First-principles data

GaAl<sub>7</sub>Sb<sub>8</sub> (gallium aluminum antimonide) (P1), neutral aluminum-site vacancy (site 2 of 7), 48-atom cell, μ<sub>i</sub> = μ<sub>i</sub>(pure element) by PET-MAD-S 1.6 (machine-learned potential) -> E<sub>form</sub> 2.87 eV
As1 In8 P6 Sb1 (Amm2), neutral indium-site vacancy (next to 1 As, 2 P and 1 Sb), 32-atom cell, μ<sub>i</sub> = μ<sub>i</sub>(pure element) by GGA-PBEsol -> E<sub>form</sub> 2.21 eV